## YBr2Cl (P1)
LDA results
calculated smallest valence-to-conduction band gap at the same k-point: 3.873 eV

## Li2CdCl2Br2 (Cmmm)
HSE06 results
calculated smallest valence-to-conduction band gap at the same k-point: 4.487 eV
modulus of rigidity (Hill average): 8.69 GPa
VRH Young's modulus: 23.12 GPa
ν_H: 0.331
longitudinal acoustic velocity (polycrystalline average): 3.058 km/s
speed of sound (shear waves, polycrystal): 1.537 km/s

## TlSe-type In0.5Ga0.5Te, -1% biaxial strain in the (110) plane
LAK results
calculated smallest valence-to-conduction band gap at the same k-point: 0.157 eV

## Mg2Ga2S2Se3 (P-3m1)
HSE06+D3 results
calculated smallest valence-to-conduction band gap at the same k-point: 1.672 eV

## AgCdInS3 (Cm)
r2SCAN results
calculated smallest valence-to-conduction band gap at the same k-point: 0.602 eV

## SiSbH (P3m1)
TASK results
calculated smallest valence-to-conduction band gap at the same k-point: 3.040 eV

## BeZnSe2 (P-4m2), +2% uniaxial strain along [001], other dimensions held
HSE06 results
calculated smallest valence-to-conduction band gap at the same k-point: 3.377 eV

## Ca2Sc3GaTe8 (Pm), on the lattice of Ca2Al3GaTe8
optB88-vdW results
calculated smallest valence-to-conduction band gap at the same k-point: 1.107 eV